## H/Si(001)-(2×1) with ε∥ = −1.5%, reaction SiH4(g) + H* → SiH3* + H2(g) (exchange with a surface group; the molecule's Si atom gives one of its own H atoms to the leaving group, and takes the surface's) at a surface Si atom, 2.29 nm² surface cell
transition-state theory on HSE06-D3(BJ)//r2SCAN+rVV10 results
remark: not checked against measurements
log10 of the gas-surface reaction rate in s⁻¹ per free site at a reactant gas pressure of 1 Torr and 400 °C: -10.9
log10 of the gas-surface reaction rate in s⁻¹ per free site at a reactant gas pressure of 1 Torr and 600 °C: -7.0
log10 of the gas-surface reaction rate in s⁻¹ per free site at a reactant gas pressure of 1 Torr and 800 °C: -4.6
log10 of the gas-surface reaction rate in s⁻¹ per free site at a reactant gas pressure of 1 Torr and 1000 °C: -2.8
log10 of the rate constant in s⁻¹ from the adsorbed state at 400 °C: -3.9
log10 of the rate constant in s⁻¹ from the adsorbed state at 600 °C: 0.2